Simulation summary

orthorhombic ZnGaNO (space group Pmc21) by DFT (r2SCAN) → atomic volume 11.7 Å3/atom
hexagonal TaNb3Cr3 (space group P6mm) by DFT (r2SCAN) → atomic volume 15.4 Å3/atom